Within r2SCAN meta-GGA, Ni2Co3Re (space group P-62m, No. 189) is found to have a shear modulus of 109 GPa and a Young's modulus of 287 GPa.